First-principles data

With BEEF-vdW, we obtain for SrGaSb (P3m1) a volume of 31.0 Å³/atom.